DFT results

| crystal | system | method | remark | ΔE_seg of the lowest-energy segregation site vs. the most stable bulk Al site (negative = favourable) [eV] |
|---|---|---|---|---|
| Cu at the Σ5 [001] symmetric tilt grain boundary with (310) boundary plane in fcc Al | 0.99 solutes per nm² of boundary | r2SCAN | this method missed its lab check | -0.45 |